DFT results

Within r2SCAN, Ti10Ge6C [P-31m] is found to have a formation energy per atom of -0.83 eV/atom.